Computed values

Crystal & Symmetry & Theory & v$_{t}$ (polycrystal) [km/s] & Debye temperature Θ$_{D}$ from the average sound velocity [K] \\
\hline
triclinic MgLi$_{2}$GeSeS$_{3}$ & P1, No. 1 & PBEsol & 2.351 & 282.4 \\
orthorhombic Pd$_{2}$ZrHf & Pmmm, No. 47 & HISS & 1.491 & 190.6 \\
triclinic CdAgCuSiSe$_{2}$Te$_{2}$ & P1, No. 1 & PBEsol0 & 1.896 & 214.3 \\
monoclinic SnInBr$_{3}$ & C2/m, No. 12 & PBEsol & 1.075 & 110.4 \\
orthorhombic WMo$_{3}$V$_{6}$ & Amm2, No. 38 & PET-OMAD-S (machine-learned potential) & 2.089 & 293.5 \\
orthorhombic Bi$_{2}$S$_{2}$Se & Immm, No. 71 & PBEsol & 1.435 & 155.6 \\
monoclinic ZnHg$_{2}$CdTe$_{3}$S & Cm, No. 8 & MACE-MPA-0 (machine-learned potential) & 1.537 & 160.8 \\
orthorhombic Rb$_{2}$SiP$_{2}$ & Ibam, No. 72 & PBEsol & 1.979 & 213.8 \\